Calculated properties

Si (Fd-3m) with Mn on 1.56% of the Si sites (7.7×10²⁰ cm⁻³), periodic array of neutral dopants, at the undoped r2SCAN lattice, site symmetry -43m, no spin-orbit coupling | TASK on r2SCAN geometries (remark: not checked against measurements; its carriers are neither clearly free nor bound; the valence band edge is ill-defined) | calculated second-lowest majority-spin in-gap impurity band, mean energy above the VBM 0.42 eV | calculated minimum energy of the second-lowest majority-spin defect band within the gap, measured from the valence-band edge 0.21 eV | calculated upper edge of the second-lowest majority-spin in-gap impurity band relative to the VBM 0.69 eV | filling of the second-lowest majority-spin dopant-induced band in the gap 6 % | share on Mn of the second-lowest majority-spin impurity band in the gap 25 % | neighbor-atom character around Mn of the second-lowest in-gap impurity band in the majority-spin channel 27 %
oxygen-doped AlSb (F-43m) with a dopant concentration of 5.4×10²⁰ atoms/cm³ (3.12% of the antimony replaced), periodic charge-neutral dopants, lattice of the undoped crystal from vdW-corrected r2SCAN (rVV10), site point group 3m, no spin-orbit coupling | LAK on r2SCAN geometries (remark: not checked against measurements) | calculated second-lowest majority-spin in-gap impurity band, mean energy above the VBM 1.50 eV | calculated minimum energy of the second-lowest majority-spin defect band within the gap, measured from the valence-band edge 1.30 eV | calculated upper edge of the second-lowest majority-spin in-gap impurity band relative to the VBM 1.65 eV | filling of the second-lowest majority-spin dopant-induced band in the gap 0.0 % | share on O of the second-lowest majority-spin impurity band in the gap 4 % | neighbor-atom character around O of the second-lowest in-gap impurity band in the majority-spin channel 28 %